Simulation summary

Task: estimate the r2SCAN result for tetragonal Hf$_{3}$VRu$_{4}$ (P4/mmm).
Answer: log-log slope of magnetic moment versus volume 1.88 and B 214 GPa